Calculated properties

Crystal & Space group & Method & Result \\
\hline
HgAtF & No. 2 & r2SCAN+rVV10 & CBM effective mass 0.20 mₑ \\
ZrVRu & Imma & DFT-r2SCAN & average Zr Bader charge 1.40 e; average V Bader charge 0.37 e; average Ru Bader charge -1.77 e \\